Calculated properties

When LaAlCO (P63mc) is calculated with PBEsol, the low-frequency dielectric constant is 21.8.

We ran PBEsol on HgMoO₄ (No. 15) (-2.4% biaxial strain in the (100) plane) and found that its low-frequency dielectric constant is 13.6.